Computed values

formula & system & functional & Ge Bader charge, top atomic layer [e] & Ge Bader charge, third atomic layer [e] & Ge Bader charge (5th atomic layer) [e] \\
\hline
clean GaAs(111)A-2×2 & neutral Ge atom on Ga's site, 1.66 nm² cell & r²SCAN+rVV10 & 0.35 & 0.46 & 0.50 \\